Calculated properties

| Compound | Symmetry | System | Theory | Remark | Calculated excitation energy of the lowest bright exciton (using the G0W0 quasiparticle gap) [eV] |
|---|---|---|---|---|---|
| Rb2ErGaF6 | Fm-3m | gap: G0W0 | the Bethe-Salpeter equation (on r²SCAN's bands, from G0W0's gap) | 4f levels left out | 5.81 |
| NaNO₂ | No. 44 | gap: G0W0 | the Bethe-Salpeter equation (on r²SCAN's bands, from G0W0's gap) | - | 5.66 |
| BF₁₂C₂ClO₂ | No. 1 | gap: G0W0 | the Bethe-Salpeter equation (on r²SCAN's bands, from G0W0's gap) | - | 7.46 |
| MoO3 | P4mm | gap: G0W0 | the Bethe-Salpeter equation (on r²SCAN's bands, from G0W0's gap) | - | 1.70 |
| (C₂H₆)(CH₄)(HCl)₂(PCl₂F) | No. 1 | - | the Bethe-Salpeter equation (on r²SCAN's bands, from G0W0's gap) | - | 5.77 |
| Te3SeO8 | P-1 | - | the Bethe-Salpeter equation (on r²SCAN's bands, from G0W0's gap) | - | 4.14 |
| Ta₂SnO₆ | No. 15 | gap: G0W0 | the Bethe-Salpeter equation (on r²SCAN's bands, from G0W0's gap) | - | 3.58 |
| SiO₄S | No. 33 | gap: G0W0 | the Bethe-Salpeter equation (on r²SCAN's bands, from G0W0's gap) | - | 6.11 |
| LiSbO₂ | No. 14 | gap: G0W0 | the Bethe-Salpeter equation (on r²SCAN's bands, from G0W0's gap) | - | 4.45 |
| Rb2BrCl5 | P21/m | gap: G0W0 | the Bethe-Salpeter equation (on r²SCAN's bands, from G0W0's gap) | - | 4.46 |